Simulation summary

* SiO<sub>2</sub> on polar Al<sub>0.25</sub>Ga<sub>0.75</sub>N surfaces, O atom (bonded to 1 Si at 1.60 Å and 1 Ga at 1.81 Å with an angle of 120°; 3.1 Å from the defect's centre; 0.9 Å into the amorphous SiO2 from the interface at the metal face (0001) of Al0.25Ga0.75N) at a Ga dangling bond (backed by three N) (charge 0; spin moment 1 μB; 0.5 Å into the Al0.25Ga0.75N from the interface at the metal face (0001) of Al0.25Ga0.75N) in a stack: PBEsol ΔSCF on HSE06 geometries (remark: atoms' shifts narrowly missed their lab check; one small model of the interface) initial-state part of the O 1s shift (relative to the same atom without the defect) 0.13 eV, final-state (screening) part of the O 1s shift (relative to the same atom without the defect) -0.12 eV
* hexagonal La<sub>2</sub>O<sub>3</sub> with a bare (0001) surface, O atom (bonded to C, and to 2 La of the surface) of intact adsorbed acetic acid, surface coverage 0.83 nm⁻²: r²SCAN ΔSCF on r²SCAN+rVV10 geometries (remark: its lab check passed, but had no case like this; the substrate's O line converged slowly; at best metastable, as a reacted form is lower) initial-state part of the O 1s shift (relative to the substrate's own line) 0.58 eV
* α-cristobalite SiO<sub>2</sub> (101) with silanol number α<sub>OH</sub> = 4.9 nm⁻² (single silanols), O atom (in C4H10O2Sb; bonded to C and Sb; accepting an H bond from O) of the adsorbed product of the step O-H* + Sb(OEt)3 → O-Sb(OEt)2* + EtOH, surface coverage 0.61 nm⁻²: r²SCAN ΔSCF on r²SCAN+rVV10 geometries (remark: not checked against measurements; the product may have lower forms) initial-state part of the O 1s shift (relative to O bonded to C and Sb in gaseous Sb(OEt)3) 0.86 eV
* clean m-HfO<sub>2</sub>(001), O atom (bonded to O and 2 Hf of the surface) of adsorbed atomic O, surface coverage 0.95 nm⁻²: r²SCAN ΔSCF on r²SCAN+rVV10 geometries (remark: not checked against measurements; the surface is metastable, as it has a lower form) initial-state part of the O 1s shift (relative to O bonded to 2 H in gaseous H2O) 1.90 eV
* β-Si3N4(0001) with 6.0 Si-H and 6.0 NH per nm², O atom (in HO2; bonded to H and O; donating an H bond to N) of reacted O2 (turned into HO2 (with H from the slab, on Si)), surface coverage 0.67 nm⁻²: r²SCAN ΔSCF on r²SCAN+rVV10 geometries (remark: not checked against measurements; other products may be lower) initial-state part of the O 1s shift (relative to O bonded to 2 H in gaseous H2O) 0.82 eV
* hydroxylated α-Al2O3(0001), with 15.3 bridging OH per nm², O atom (in C4H10AlO4; bonded to C and O; accepting an H bond from O) of the adsorbed product of the step O-AlMe(OiPr)* + O3 → O-Al(OiPr)(OOOMe)* (earlier: AlMe2(OiPr) monomer binds at O-H and loses Me as CH4), coverage 0.73 per nm²: r²SCAN ΔSCF on r²SCAN+rVV10 geometries (remark: its lab check passed, but had no case like this; the product may have lower forms) initial-state part of the O 1s shift (relative to the substrate's own line) 3.37 eV
* hydroxylated anatase TiO2(001), with 4.7 terminal OH per nm², O atom (bonded to Mo) of intact adsorbed MoOCl4, coverage 0.78 per nm²: r²SCAN ΔSCF on r²SCAN+rVV10 geometries (remark: not checked against measurements; the real surface's full reconstruction is left out) initial-state part of the O 1s shift (relative to O bonded to Mo in gaseous MoOCl4) -0.36 eV
* bare monoclinic ZrO2(-111), O atom (bonded to O, and to O of the surface) of intact adsorbed O3, coverage 0.75 per nm²: r²SCAN ΔSCF on r²SCAN+rVV10 geometries (remark: its lab check passed, but had no case like this) initial-state part of the O 1s shift (relative to the substrate's own line) 4.21 eV
* a-Al<sub>2</sub>O<sub>3</sub> on a-InGaZn<sub>4</sub>O<sub>7</sub>, O atom (bonded to 2 Zn at 1.89 to 1.93 Å and 1 In at 2.01 Å; 6.0 Å from the defect's centre; 6.3 Å into the amorphous InGaZn4O7 from the interface) at N on O's site with added H (charge +5; spin moment 1 μB; 6.7 Å into the amorphous InGaZn4O7 from the interface) in a stack: PBEsol ΔSCF on HSE06 geometries (remark: atoms' shifts narrowly missed their lab check; one small model of the interface; includes a wider rearrangement of the stack; an unsure alignment; atoms move off their sites) initial-state part of the O 1s shift (relative to the mean line inside the amorphous InGaZn4O7 without the defect) -0.01 eV, final-state (screening) part of the O 1s shift (relative to the mean line inside the amorphous InGaZn4O7 without the defect) 0.05 eV
* clean Ir(111), O atom (bonded to N) of intact adsorbed Co(CO)3(NO), surface coverage 0.98 nm⁻²: r²SCAN ΔSCF on r²SCAN+rVV10 geometries (remark: not checked against measurements; at best metastable, as a reacted form is lower) initial-state part of the O 1s shift (relative to O bonded to N in gaseous Co(CO)3(NO), after adding the adsorbate-free surface's work function) 0.80 eV